DFT results

Within r²SCAN+rVV10, the etch step (*Si)SiCl3 + Cl(g) → *Si• + SiCl4(g) (Cl• breaking the last Si-Si back bond; once the site has reacted with 2 Cl2; Ge in place of one of the site's Si neighbours) on Si(100)-(2×1) slab fully Cl-capped at the dimers, one Cl per dimer atom (lateral cell area of 1.18 nm²) (remark: includes the strain of a crowded layer) is found to have a zero-point correction to the activation barrier (from the adsorbed state) of -0.01 eV.
Within r²SCAN+rVV10, the reaction O-Hf(C5H5)(NMe2)2* + H → O-Hf(C5H5)(NMe2)(NMeCH2)* + H2 (hydrogen abstraction by a radical; following O-H* + HfCp(NMe2)3 → O-Hf(C5H5)(NMe2)2* + HNMe2; the grafted Hf is bonded to one O of the surface) on α-cristobalite SiO2(101) with 4.9 single silanols per nm² (1.63 nm² cell) is found to have a zero-point correction to the activation barrier (from the adsorbed state) of -0.05 eV, a zero-point correction to the transition-state energy (relative to the separated reactants) of -0.05 eV, a zero-point correction to the adsorption energy before reaction of 0.00 eV and a zero-point correction to the reaction energy (from the separated reactants to the separated products) of -0.10 eV.